DFT results

| compound | symmetry | case | functional | result |
|---|---|---|---|---|
| Ir2PdZn4 | I4/mmm | - | BEEF-vdW | calculated E_gap 0.0 eV |
| HfFe4Au | F-43m | - | r2SCAN | D_calc 11.88 g/cm^3; mean distance to the closest neighbouring atom 2.584 Å; lattice parameter a 6.944 Å; mean bond length between the Hf site and its 16 nearest neighbours 2.909 Å |
| CsGeAs | P3m1 | - | PBEsol+D3 | average volume per atom 29 Å3/atom |
| GaAl2P3 | I-4m2 | at p = 0.5 GPa | r2SCAN | volume change -0.549 % |
| InB4N2As3 | R3m | - | SevenNet-0 (machine-learned potential) | average volume per atom 13 Å3/atom |
| Hf2SnSe6 | P-3m1 | (0001) plane strained biaxially by +1.5%, remaining dimensions unchanged | HSE06+D3 | calculated minimum direct band gap 1.888 eV; total energy per atom referenced to zero strain 4.841 meV per atom; mean in-plane stress σ∥ (positive = tensile) 1.997 GPa |
| Ti8Fe2ZnCd | I4/mmm | under uniaxial strain of +1.5% in the [001] direction | HSE06 | calculated E_gap 0.0 eV |
| LaTiAs | P4/nmm | - | HSE06 | B0 74 GPa |